When OsPbF₆ in #2 is calculated with r2SCAN, the magnetic moment is 0.0 μB/atom.
We ran r2SCAN on IrNiV in #8 and found that its magnetic moment is 0.0 μB/atom.
We ran r2SCAN on Ga₃Y₅ in #130 and found that its magnetic moment is 0.1 μB/atom.
When Al₂Pd₈Mn in #71 is calculated with r2SCAN, the magnetic moment is 0.4 μB/atom.
We ran r2SCAN+U on UCaTlCl₆ in #163 and found that its magnetic moment is 0.3 μB/atom.
When PuPaRb₂Se₄ in #10 is calculated with r2SCAN+rVV10, the magnetic moment is 0.9 μB/atom.
When Cr2MnGa in Imm2 is calculated with r2SCAN, the magnetic moment is 0.0 μB/atom.
When VCuS₂ in #194 is calculated with r2SCAN, the magnetic moment is 0.0 μB/atom.
When MgVFe4 in F-43m is calculated with r2SCAN, the magnetic moment is 1.2 μB/atom.
We ran r2SCAN+rVV10 on PuLiBr₆ in #12 and found that its magnetic moment is 0.0 μB/atom.
When CuPd₄Cr in #123 is calculated with r2SCAN, the magnetic moment is 0.0 μB/atom.
When SnRu₅Ta₄ in #123 is calculated with r2SCAN, the magnetic moment is 0.2 μB/atom.
When CrMnKF₆ in #163 is calculated with r2SCAN+U, the magnetic moment is 0.9 μB/atom.
We ran r2SCAN on Pt₉FeTa₂ in #123 and found that its magnetic moment is 0.0 μB/atom.
We ran r2SCAN on Co₃La₃Sb in #11 and found that its magnetic moment is 0.0 μB/atom.
When CuKF₅ in #74 is calculated with r2SCAN, the magnetic moment is 0.0 μB/atom.